Calculated properties

Calculations on interstitial O in cubic Y2O3 in Ia-3 (charge +2, atom: Y with 7 O at 2.15 to 2.72 Å, 2.5 Å from the defect) with r²SCAN ΔSCF (remark: such values missed their lab check, which had only other elements) yield a core-level Y 3d binding-energy shift (relative to the same site in the perfect crystal) of 0.78 eV, a core-level Y 3d binding-energy shift (relative to the mean over Y's sites in the perfect crystal) of 0.86 eV, an initial-state part of the Y 3d shift (relative to the same site in the perfect crystal) of 0.81 eV and a final-state (screening) part of the Y 3d shift (relative to the same site in the perfect crystal) of -0.03 eV.